First-principles data

We ran DFT (PBEsol) on the band of the antisymmetric C-H stretch of CH3 bonded to Si (6 modes per cell) at the reacting site before the step O-SiMe3* + [AlMe2(OiPr)]2 → O-Al2Me3(OiPr)2* + SiMe4 (earlier: SiMe3(NMe2) binds at O-H and loses NMe2 as HNMe2) on α-cristobalite SiO2(101) with 4.9 single silanols per nm² (1.6 nm² cell) (remark: not checked against measurements; rough, from few k-points) and found that its in-plane IR intensity per cell (x + y) is 15 km/mol. When a vacant Ge site near the boundary between GeO2 and a Ge(001) substrate (0.9 Å into the Ge from interface 1, at a site bonded to 2 Ge + 2 O) is calculated with TASK (remark: one site in one model; a metastable level in HSE06; includes a wider rearrangement of the stack; the carrier is trapped on other atoms nearby; not converged with the cell's size; the same calculation in HSE06 missed its lab check), the (-1/-2) charge transition level above the Ge VBM is 0.24 eV. We ran RPBE-D3//r2SCAN+rVV10 on SiH3(NMe2) adsorbed on bare β-Si3N4(10-10) (coverage 0.76 per nm², intact) (remark: not checked against measurements; at best metastable, as a reacted form is lower in r2SCAN+rVV10) and found that its E_ads (negative for stable adsorption) is -2.47 eV. When gaseous Si(OEt)3 (name: triethoxosilicon) is calculated with binary-encounter-Bethe (BEB) theory on G0W0 levels//ωB97X-D3(BJ) (remark: not checked against measurements), the total ionisation cross section σ_ion for 8 eV electrons is 0.0233 Å², the total ionisation cross section σ_ion for 10 eV electrons is 0.253 Å², the total ionisation cross section σ_ion for 12 eV electrons is 0.767 Å², the total ionisation cross section σ_ion for 15 eV electrons is 2.97 Å², the total ionisation cross section σ_ion for 20 eV electrons is 8.40 Å² and the total ionisation cross section σ_ion for 30 eV electrons is 16.8 Å². When an O atom (of a hydroxyl; neighbours Ga at 1.84 Å (which has 4 O), Zn at 2.00 Å (4 O); H at 0.973 Å; 0.97 Å from the defect) at interstitial H (charge +1; as a hydroxyl; nearest metals Ga at 2.5 Å, Zn at 2.6 Å, Ga at 3.2 Å, Zn at 3.3 Å and Ga at 3.3 Å) in amorphous Ga-Zn oxide (Ga:Zn = 2:1) is calculated with LAK with a full core hole on r2SCAN geometries (remark: such values missed their lab check; a learned potential made the glass; includes a lasting rearrangement of the glass), the O K-edge XAS onset shift vs. the same atom in the defect-free structure is 1.22 eV and the E_centroid(with defect) − E_centroid(without defect) for the same atom's O K-edge absorption is 0.79 eV. We ran LAK on r2SCAN geometries on an In atom (bonded to 5 O; to 6 O without the defect; 2.56 Å from the defect) at an O vacancy holding two H (charge +2; as one H on metal and a hydroxyl; the missing O was bonded to 3 In and 1 Zn; nearest metals In at 2.1 Å, In at 2.1 Å, Zn at 2.5 Å, In at 2.6 Å and Zn at 3.2 Å) in amorphous In-Ga-Zn oxide (In:Ga:Zn = 2:1:3) (remark: such values missed their lab check, which had only other elements; a learned potential made the glass) and found that its nuclear quadrupole interaction constant C_Q(¹¹⁵In) is -269 MHz. When a C atom (bonded to 2 H, N and C; one of 4 alike) of intact adsorbed Zr(NEtMe)4 on bare, unpassivated NiSi(010) (space group No. 62, Pnma setting, b shortest) (θ = 0.44 nm⁻²) is calculated with r2SCAN ΔSCF on r2SCAN+rVV10 geometries (remark: not checked against measurements; the thin slab distorts; the surface is metastable, as it has a lower form; partly dissociated, with a bond stretched by over 18%), the initial-state part of the C 1s shift (relative to C bonded to 2 H, N and C in gaseous Zr(NEtMe)4, after adding the adsorbate-free surface's work function) is 1.47 eV. When Al(C2H5)F2_ads → Al(C2H5)F_ads + F_ads on aluminum-terminated NiAl(100) is calculated with harmonic transition-state theory on optB88-vdW//rev-vdW-DF2 (remark: the same calculation in rev-vdW-DF2 missed its lab check on barriers), the log₁₀ of the forward rate constant kf (s⁻¹) at 200 °C is 8.8, the log₁₀ of the forward rate constant kf (s⁻¹) at 300 °C is 9.5, the log₁₀ of the forward rate constant kf (s⁻¹) at 400 °C is 10.0, the lg(k_rev/s⁻¹) at 300 °C, site-normalised, unit coverages is 9.4 and the reactive sticking coefficient at 300 °C (log10) is 0.0. We ran ωB97M-V/SMD//B3LYP-D4 on the transition state of the first step in aqueous-phase Si-O cleavage of the SiO2 model compound SiF3-OSi(OH)3 by F⁻ (1 further explicit water, etchant at 1 mol/L, associative path; at this point: Si-F forms) and found that its Wiberg bond order between the central Si and the leaving O is 0.80, its IAO charge on the central Si atom is 2.12 e, its intrinsic atomic orbital (IAO) charge of the departing oxygen is -1.02 e and its WBI of the forming Si–F bond is 0.07. We ran DFT (r2SCAN) on He diffusing interstitially in AlAs (path: the lowest for long-range travel, charge 0) (remark: not checked against measurements) and found that its barrier height for migration is 0.74 eV, its ΔVm (> 0 if the migration barrier rises under compression) is 2.8 Å^3, its rate of change of the diffusion barrier with equibiaxial tensile strain in the (001) plane is -14 meV/%, its lowest (signed) strain coefficient of the migration energy among orientations, under uniaxial tension along [110] is -25 meV/% and its (∂Em/∂ε)_max over orientations, uniaxial stress along [110], tension positive is 11 meV/%. When attack by H2O2, with retention of its O–O bond, that ruptures the V–O bond of a VO(OH)2-OVO(OH)2 cluster representing V2O5 in aqueous medium (3 extra explicit H2O, [etchant] = 1 M, incoming ligand coordinates to the metal first) is calculated with ωB97M-V/C-PCM//B3LYP-D4 (remark: this method missed its lab check; includes the metal's uptake of water; the metal may hold too few waters; forms with a further bridge, which can be much lower, were left out), the G_rel of the 1st TS (forming V–O bond, 25 °C, zero at separated reactants) is 51.4 kJ mol⁻¹, the Gibbs free energy of the second intermediate (bond intact, new non-water ligand on the metal) relative to the separated reactants at 25 °C is 23.3 kJ mol⁻¹ and the ΔG‡ for H transfer via TS3 measured from the separated reactants at 25 °C is 33.5 kJ mol⁻¹. We ran r2SCAN + a Boltzmann size-effect model on orthorhombic LuCu2 [Imma] ((101) single crystal, transport along [11-1], fully diffuse surface scattering (p = 0)) (remark: not checked against measurements; its bulk resistivity comes from a calculation that missed its lab check) and found that its resistivity of a 5 nm wide square wire at 295 K is 52.5 μΩ-cm, its resistivity of a 10 nm wide square wire at 295 K is 37.1 μΩ-cm and its resistivity of a 20 nm wide square wire at 295 K is 29.3 μΩ-cm. We ran DFT (r2SCAN) on a Gd(Ti) center in tausonite (SrTiO3) and found that its Bader charge on Gd for defect charge state q = +1 is 2.13 e and its Bader charge on Gd for defect charge state q = -1 is 2.11 e. We ran optB86b-vdW on r2SCAN geometries on vacancy-mediated Mg diffusion in trigonal Ta2C [P-3m1] (Ta sublattice, paired with V_Ta, rich limits at the elemental references or the onset of spontaneous vacancy formation, other compounds not considered) (remark: the same calculation in r2SCAN missed its lab check; diffusion in real samples may be far faster) and found that its activation energy of diffusion with equilibrium vacancies, Ta-rich is 8.27 eV and its activation energy of diffusion with equilibrium vacancies, C-rich is 7.27 eV. We ran TASK on an O vacancy with added S near the interface of orthorhombic Hf0.5Zr0.5O2(100) on amorphous SiO2 (0.7 Å into the orthorhombic Hf0.5Zr0.5O2 from interface 1) (remark: one site in one model; shallow levels aren't counted; the defect moves or rebonds away from this site; includes a wider rearrangement of the stack; a more oxidized form may be more stable) and found that its lowest-energy charge state with the Fermi level at the valence-band maximum of orthorhombic Hf0.5Zr0.5O2 is 6 e and its favoured charge state with the Fermi level at the conduction band edge of orthorhombic Hf0.5Zr0.5O2 is 0.00 e. When a V(Te) center in CdTe (ground-state configuration in each charge state) is calculated with hybrid DFT (HSE06) (remark: not checked against measurements), the E(+2/0) - E_VBM is 1.15 eV, the pressure coefficient of the (+2/0) transition level relative to the valence band maximum is -184 meV/GPa and the ∂(E_CBM − ε(+2/0))/∂P is 270 meV/GPa. When Si2Cl6 adsorbed on Si-terminated CoSi2(111) precovered with 2.7 Me-amd per nm² (1.49 nm² cell, Me-amd: N,N'-dimethylacetamidinate) is calculated with rev-vdW-DF2 (remark: the layer has a lower arrangement that the search missed), the longest Cl-Si bond length in the adsorbate is 2.06 Å and the r(Si–Si) within the adsorbate is 2.34 Å. We ran LAK with a full core hole on r2SCAN geometries on an O atom (neighbours Ga at 1.89 Å (which has 5 O), In at 2.06 Å (5 O), In at 2.13 Å (5 O)) in non-crystalline In-Ga oxide of metal composition In:Ga = 1:2 (sample 5, generated by quenching, no defect introduced, smeared by 1 eV, energy axis anchored to the peak position measured for ZnO) (remark: not checked against measurements; a learned potential made the glass) and found that its maximum cross-section σ_max of the 1st of 2 O K-edge absorption peaks is 1.08 Mb and its σ_abs at O K-edge peak 2 of 2 is 0.67 Mb. When the reaction La-O + HCl → La-Cl + H-O of one molecule with one La-O bond in amorphous La2Si2O7 (at one 2.16 Å bond picked for a low product, with the attacked La bonded to 6 O, and the leaving O to 3 La at angles of 127° and 138° to the bond) is calculated with r2SCAN+rVV10 (remark: this method missed its lab check on reaction energies; a learned potential made the glass; other bonds change too; the search is unsure in glasses with a metal; the molecule falls apart with no barrier; the attacked bond doesn't fully break), the energy of reaction from the separated gas molecule and glass, negative when energetically favored is -1.95 eV. When the aqueous SiF3-Ge(SiH3)3 + F⁻ reaction (Si–Ge cleavage, SiGe cluster model) (3 extra explicit H2O, [etchant] = 1 M, associative pathway) is calculated with ωB97M-V/SMD//B3LYP-D4 (remark: this method missed its lab check), the electronic energy of the first intermediate (adduct) relative to the separated reactants is -100.4 kJ mol⁻¹, the TS2 electronic energy referenced to the free reactants (Si-O bond-forming step) is -84.7 kJ mol⁻¹, the ΔE_elec of INT2 (adduct) vs. separated reactants is -105.5 kJ mol⁻¹, the electronic energy of TS3 (Si-Ge bond cleavage) relative to the separated reactants is -83.4 kJ mol⁻¹, the electronic energy of the third intermediate relative to the separated reactants, with the bond broken and a new group on the center is -89.2 kJ mol⁻¹ and the electronic energy of the 4th TS (H is transferred) minus the sum of the electronic energies of the isolated reactants is -82.9 kJ mol⁻¹. We ran hybrid DFT (HSE06) on an Ag(i) center in ferroelectric LiNbO3 (remark: this charge state isn't settled) and found that its r_min(Ag–O), charge state q = +5 is 1.97 Å and its r_min(Ag–O), charge state q = +4 is 2.00 Å. We ran optB88-vdW on rev-vdW-DF2 geometries on an ordered monolayer of the carboxylic acid C7H5F9O2 (R-COOH → RCOO* + H*, R = 1H,1H,2H,2H-perfluorohexyl, H* on a surface anion) on clean rutile TiO2(110) (remark: not checked against measurements; sensitive to the slab's thickness; a small difference, which magnifies errors; at one density or more, protons moved, so the layer isn't quite the equation's product) and found that its grafting energy per additional molecule between grafting densities of 2.61 and 3.49 nm⁻² (negative = favourable) is -1.5 eV. We ran PBEsol on rescaled r2SCAN geometries on a free-standing 0.45 nm diameter [111] nanowire of OsAl [Pm-3m] (6 atoms per repeat, as Al3Os3) (remark: this method missed its lab check on elements' work functions) and found that its WF is 4.47 eV. We ran r2SCAN+rVV10 on a Sn(Se) center in rhombohedral Bi2Se3 [R-3m] (Wyckoff position 6c, coordinated by 3 Bi at an average distance of 2.85 Å) (remark: this charge state isn't settled) and found that its r_min(Sn–Se), charge state q = +4 is 2.69 Å, its off-center distance of the Sn dopant, charge state +4 is 1.29 Å, its r_min(Sn–Se), charge state q = +3 is 2.72 Å, its off-center distance of the Sn dopant, charge state +3 is 1.25 Å, its r_min(Sn–Se), charge state q = 0 is 2.76 Å and its off-center distance of the Sn dopant, charge state 0 is 0.60 Å.